Calculated properties

Cu2 Ni1 Zn1 (space group P4/mmm) / PBEsol / D(E) averaged from about 0.2 eV below to about 0.2 eV above EF 0.280 states/eV per atom / Fermi velocity averaged over the Fermi surface 6.338 10⁵ m/s
Se1 Sn1 Te1, ultrathin sheet, lattice fixed to that of WSeTe / WC (remark: doubtful) / D(E) averaged from about 0.2 eV below to about 0.2 eV above EF 0.510 states/eV per atom